Simulation summary

Calculations on surface-bound Si3H8 on silicon-terminated tetragonal WSi2(112) with detailed balance with unit sticking on r2SCAN+rVV10//rev-vdW-DF2 (remark: the same calculation in rev-vdW-DF2 missed its lab check on binding energies) yield a log10 of the desorption rate constant in s⁻¹ at 200 °C of 11.4, a log10 of the desorption rate constant in s⁻¹ at 300 °C of 12.2 and a log10 of the desorption rate constant in s⁻¹ at 400 °C of 12.7.

Calculations on cod adsorbed on Ir(211) (cod: 1,5-cyclooctadiene) with detailed balance with unit sticking on rev-vdW-DF2 (remark: this method missed its lab check on binding energies) yield a log10 of the desorption rate constant in s⁻¹ at 200 °C of -15.5, a log10 of the desorption rate constant in s⁻¹ at 300 °C of -9.5 and a log10 of the desorption rate constant in s⁻¹ at 400 °C of -5.4.

With detailed balance with unit sticking on rev-vdW-DF2, we obtain for adsorbed C2H4 on Rh(211) (remark: this method missed its lab check on binding energies) a log10 of the desorption rate constant in s⁻¹ at 200 °C of -0.6, a log10 of the desorption rate constant in s⁻¹ at 300 °C of 2.3 and a log10 of the desorption rate constant in s⁻¹ at 400 °C of 4.4.

With detailed balance with unit sticking on rev-vdW-DF2, we obtain for SiH3CH3 adsorbed on δ-Ni2Si(100) (b < a < c setting) with Ni termination (remark: this method missed its lab check on binding energies) a log10 of the desorption rate constant in s⁻¹ at 200 °C of -2.3, a log10 of the desorption rate constant in s⁻¹ at 300 °C of 0.9 and a log10 of the desorption rate constant in s⁻¹ at 400 °C of 3.1.